Computed values

According to r2SCAN, LaFCl$_{2}$ (space group R3m) (P = 2 GPa) has a theoretical smallest direct gap of 4.886 eV.
At the PBEsol level, wurtzite GeC ((0001)-plane biaxial strain: -2.25%) shows a theoretical smallest direct gap of 3.563 eV.
At the HSE06 level, Nb9AsO25 (space group P4/n) (-1.5% uniaxial strain along [110]) shows a theoretical smallest direct gap of 3.903 eV, a hole mass (harmonic mean over directions) of 3.742 m_e, an energy relative to the unstrained cell of 2.169 meV/atom and a uniaxial stress, positive in tension of -3.451 GPa.
At the PBE0 level, C$_{4}$H$_{6}$N$_{2}$O$_{4}$ (space group P-1) shows a theoretical smallest direct gap of 5.591 eV.